Calculated properties

Calculations on PbSiGe$_{2}$ (space group P3m1) with GGA-PBEsol yield a density ρ of 6.055 g/cc, an avg. NN distance r$_{NN}$ of 2.521 Å, a lattice parameter a of 4.164 Å, a cell length c of 20.85 Å and a mean distance between the lead site and the 4 closest atoms of 2.665 Å.
As measured, GeO2 (P3221) has a density of 4.25 g/cm³ (hexagonal, 298 K) and a = 4.987, c = 5.652 Å (α-quartz type, 299 K). With GGA-PBEsol, we obtain for alpha-quartz GeO2 (space group P3221) a density ρ of 4.246 g/cc, an avg. NN distance r$_{NN}$ of 1.754 Å, a lattice parameter a of 4.990 Å, a cell length c of 5.692 Å and a mean distance between the germanium site and the 4 closest atoms of 1.756 Å.
With DFT-LDA, we obtain for Mn3RhN (space group Pm-3m) (remark: doubtful: a missing or small moment may come from starting with too little spin, or none) a density ρ of 9.372 g/cc, an avg. NN distance r$_{NN}$ of 1.994 Å, a lattice parameter a of 3.682 Å and a mean distance between the manganese site and the 2 closest atoms of 1.841 Å.
Calculations on the hafnium platinum sulfide HfPtS$_{4}$ (space group P3m1) with r2SCAN+D3(BJ) yield a density ρ of 6.661 g/cc, an avg. NN distance r$_{NN}$ of 2.459 Å, a lattice parameter a of 3.575 Å, a cell length c of 11.30 Å and a mean distance between the platinum site and the 6 closest atoms of 2.394 Å.
With r²SCAN, we obtain for the strontium calcium niobium oxide SrCaNb$_{2}$O$_{6}$ (space group Fm-3m) a density ρ of 5.243 g/cc, an avg. NN distance r$_{NN}$ of 2.175 Å, a lattice parameter a of 8.035 Å and a mean distance between the niobium site and the 6 closest atoms of 2.009 Å.
With GGA-PBE, we obtain for In$_{2}$AlP$_{2}$Bi (space group P3m1) a density ρ of 5.158 g/cc, an avg. NN distance r$_{NN}$ of 2.553 Å, a lattice parameter a of 4.251 Å, a cell length c of 10.86 Å and a mean distance between the bismuth site and the 4 closest atoms of 2.878 Å.
Calculations on the manganese germanide MnGe (space group P2$_{1}$3) (+1.5% (001) biaxial strain) with GGA-PBEsol yield a density ρ of 8.083 g/cc, an avg. NN distance r$_{NN}$ of 2.399 Å, a minimum first-shell distance around Ge of 2.399 Å, a longest Ge bond length in the first coordination shell of 2.936 Å and a perpendicular strain ε$_{⊥}$ along the (001) normal of -0.859 %.
With r²SCAN, we obtain for TiHfNbN3 (space group P3m1) a density ρ of 9.409 g/cc, an avg. NN distance r$_{NN}$ of 2.174 Å, a lattice parameter a of 3.113 Å and a cell length c of 7.598 Å.